formula  theory  specific resistance [fΩ m²]
Ru bicrystal boundary on (11-24)  LDA (CP2K, unrelaxed, basis: double-ζ polarised, transmission mesh ang: 100)  0.768
Σ13 coincidence site lattice boundary on the (134) plane in copper  r2SCAN (CP2K, on a learned potential's structure)  0.139